Simulation summary

At the DFT-PBEsol level, NiPSe (space group Pmn21) (remark: without LO-TO splitting) shows an ω_max(Γ) of 366 cm⁻¹.
At the GAM level, Sr4MnPdO6 (space group C2/m) shows an average DOS within approximately ±0.4 eV of the Fermi level of 0.169 states/eV per atom, a DOS spin polarization near EF of -26.34 % and a maximum site-projected spin moment of 4.009 Bohr magnetons.
At the DFT-HSE06 level, Fe5Si (space group C2/m) shows a net magnetic moment μ of 2.35 Bohr magnetons per atom.
According to TASK, InFeB2O6 (space group R-3) (uniaxial [11-20] strain of -2%) (remark: not the ground state) has a net magnetic moment μ of 0.50 Bohr magnetons per atom.